compound & symmetry & method & volume [Å³ per atom] \\
\hline
CuNbN$_2$ & R$\bar{3}$m & DFT-r2SCAN & 12.4 \\